Computed values

Calculations on TiZr<sub>2</sub>HfO<sub>8</sub> (space group Cmm2, orthorhombic) (+2.4% biaxial strain in the (001) plane) with DFT (PBEsol) yield a volume of 12.4 Å^3/atom. In the lab, unstrained TiO2 (rutile, P42/mnm) shows a smallest direct gap of 3.2 eV. With GW (G0W0@PBE), we obtain for rutile TiO<sub>2</sub> (+2.4% uniaxial strain along [001]) a calculated lowest direct band-gap energy E<sub>dir</sub> of 2.955 eV. Calculations on NbTiSi<sub>2</sub> (space group Immm, orthorhombic) with DFT (PBEsol) yield a bulk modulus B of 159 GPa. With DFT (PBE), we obtain for BaSnO2Te (space group P4/mmm) (remark: without LO-TO splitting) a highest-frequency Γ mode without LO–TO splitting of 212 cm-1. With HSE06@PBE, we obtain for a 2D form of ZrS<sub>2</sub> (-1% biaxial strain in its plane) a calculated lowest direct band-gap energy E<sub>dir</sub> of 2.872 eV. Calculations on ordered Hf<sub>0.5</sub>Ti<sub>0.5</sub>Ge (space group Cmmm, orthorhombic) (+3% uniaxial strain along [010], other dimensions held) with DFT (PBE) yield an electronic density of states near the Fermi level (within about 0.2 eV) of 0.517 states/eV per atom, an elastic strain energy of 5.266 meV/atom and a uniaxial stress (+ tensile, − compressive) of 3.445 GPa. Calculations on In<sub>2</sub>ZnS<sub>2</sub>Se<sub>2</sub> (space group Cmm2, orthorhombic) with DFT (PBE) yield a wavenumber of the lowest-lying optical phonon at the Brillouin zone centre (negative if imaginary) of 60.51 cm-1. With DFT (PBE), we obtain for SnSi<sub>5</sub>C<sub>4</sub>Ge<sub>2</sub> (space group P3m1, trigonal) a formation enthalpy of 0.34 eV/atom.